| Crystal | Space group | System | Theory | Remark | Result |
|---|---|---|---|---|---|
| zirconium aluminum nitride (Zr2AlN) | R-3m, #166 | - | OFR2 | - | ΔH_f -1.18 eV per atom |
| indium chromium nickel oxide (In3Cr2NiO6) | C2/m, #12 | - | PET-OMat-S (machine-learned potential) | not the ground state | Hill-averaged shear modulus G_H 60.26 GPa; modulus of elasticity (Hill average) 155.7 GPa; highest Γ-point phonon frequency of the simulation cell 595.5 cm-1; energy of mixing ΔE_mix (reference states: InCrO2 and InNiO2, both in space group R-3m) -24.39 meV atom⁻¹; ν_VRH 0.291; longitudinal sound velocity v_l (polycrystalline) 5.686 km s⁻¹ |
| Cu2SnS2Te | Imm2, #44 | under an applied pressure of 12 GPa | hybrid DFT (HSE06) | - | cell parameter a 3.913 Å; unit cell dimension b 11.32 Å; unit-cell parameter c 5.390 Å; ρ 6.086 g/cm3; mean nearest-neighbor separation 2.292 Å; average Sn-site bond length (2 nearest neighbors) 2.346 Å |
| strontium gallium phosphide (SrGaP) | P3m1, #156 | - | DFT (r2SCAN) | doubtful: the gap is so narrow that the bands may be crossed or inverted | computed minimum direct band gap 0.819 eV |